{"formula": "AgNp3S8Tl2", "sg": "No. 8", "xc": "r²SCAN+rVV10", "mean Bader charge on thallium atoms [e]": 0.66, "mean Bader charge on silver atoms [e]": 0.55, "mean Bader charge on neptunium atoms [e]": 2.03, "mean Bader charge on sulfur atoms [e]": -0.99}
{"formula": "C13H12N2O2", "sg": "Cc", "xc": "r²SCAN+rVV10", "E_form [eV atom⁻¹]": -0.15}
{"formula": "PtIn5", "sg": "I4/mcm", "xc": "r2SCAN", "width of the hyperbolic frequency range [eV]": 0.00, "average interband dielectric loss factor ε″ over the 800–2500 nm band": 61}
{"formula": "AuNZr2", "sg": "No. 63", "xc": "r2SCAN", "average Bader volume of Zr [Å3]": 13.9, "average Bader volume of Au [Å3]": 24.0, "average Bader volume of N [Å3]": 12.3}
{"formula": "V12MoSi3", "sg": "Pmmm", "xc": "r2SCAN", "unscreened Drude plasma frequency ħω_p [eV]": 2.07, "lowest plasmon excitation energy [eV]": 21.44, "localised surface plasmon Q factor (−ε1/ε2) for 633 nm light": 0.17, "solar absorptance of an opaque sample [%]": 34, "daylight transmittance of a 10 nm film [%]": 16, "width of the hyperbolic frequency range [eV]": 0.00}
{"formula": "I2NdNpO2", "sg": "No. 99", "xc": "r²SCAN+rVV10", "effective mass of electrons [m_0]": 5.50}
{"formula": "Sc5Zn6Zr", "sg": "No. 65", "xc": "r2SCAN", "distance between the nearest scandium and zinc atoms [Å]": 2.87, "distance between the nearest zirconium and zinc atoms [Å]": 2.89}
{"formula": "BeCl4K2", "sg": "No. 11", "xc": "r²SCAN+rVV10", "K 3p orbital occupancy per atom": 6.0, "mean energy of the filled potassium 3p states measured from the valence band edge [eV]": -11.15, "Cl 3p orbital occupancy per atom": 5.6, "mean energy of the filled chlorine 3p states measured from the valence band edge [eV]": -1.16}
{"formula": "Au2Pd2Zr", "sg": "No. 12", "xc": "r2SCAN", "wavelength at the reflectance minimum [nm]": 390, "reflectance at the dip [%]": 47}
{"formula": "Co5U", "sg": "No. 166", "xc": "r2SCAN", "nearest-neighbour Co–Co distance [Å]": 2.35, "distance between the nearest uranium and cobalt atoms [Å]": 2.74}
{"formula": "CdKSb", "sg": "No. 129", "xc": "r²SCAN+rVV10", "band gap pressure coefficient [meV/GPa]": 34.9, "calculated change in band gap per unit volumetric strain [eV]": -0.95, "calculated direct band gap deformation potential ∂Eg,dir/∂ln V [eV]": -0.95, "hydrostatic bulk modulus [GPa]": 27.1}
{"formula": "Ta3V8Zr", "sg": "No. 156", "xc": "r2SCAN", "mean Bader charge on zirconium atoms [e]": 1.15, "mean Bader charge on tantalum atoms [e]": 0.10, "mean Bader charge on vanadium atoms [e]": -0.18}
{"formula": "NiO8Sr4Ta", "sg": "No. 65", "xc": "r²SCAN+U shifted to the HSE06 gap", "long-wavelength refractive index": 2.09, "optical dielectric constant": 4.37, "real part of the complex refractive index at 589 nm": 2.30, "Δn(λ → ∞)": 0.078, "double refraction for 589 nm light": 0.024, "direct optical absorption onset E_onset at 1 μm⁻¹ [eV]": 2.26}
{"formula": "Cu2SeSiTe2", "sg": "No. 36", "xc": "HSE06", "calculated smallest direct gap [eV]": 1.20, "calculated SOC-corrected band gap [eV]": 0.95, "calculated lowest direct energy gap with spin–orbit effects [eV]": 1.12}
{"formula": "Sr3Pd3Zn8", "sg": "Immm", "xc": "r2SCAN", "product of resistivity and electron mean free path along the least favourable axis [×10⁻¹⁶ Ω m²]": 26.3}
{"formula": "Al4InPt3Y2", "sg": "No. 115", "xc": "r2SCAN", "reflectivity at 450 nm [%]": 46, "reflectivity at 550 nm [%]": 47, "reflectivity at 633 nm [%]": 63, "reflectivity at 650 nm [%]": 65}